Calculated properties

Within PET-OMAD-S (machine-learned potential), the intermetallic Ti2NbIn (1 1 0) surface (Fm-3m) (11.6 Å film) is found to have a surface energy of 1.74 J m-2.